- Y2BiO2 [I4/mmm], In substituting for Bi, 11.1% In: r²SCAN (remark: doubtful) D(E) averaged from about 0.4 eV below to about 0.4 eV above EF 0.149 states/eV per atom
- orthorhombic ordered Hf0.25Zr0.75Bi [Pmmn], neutral Zr_Hf defect, 32 atoms/cell: BEEF-vdW D(E) averaged from about 0.4 eV below to about 0.4 eV above EF 0.611 states/eV per atom
- orthorhombic La2Mg(001) surface [Cmcm], slab thickness = 8.6 Å: HSE (remark: doubtful: the cells may differ in a second way, such as a distortion that only some of them made, so their differences needn't come from the stated change) D(E) averaged from about 0.2 eV below to about 0.2 eV above EF 1.264 states/eV per atom
- monoclinic BiCsO2 [C2/c], neutral Cu_i defect, 32 atoms/cell: GGA-PBEsol (remark: doubtful) computed maximum bandgap in the neighbourhood of the Fermi energy 1.028 eV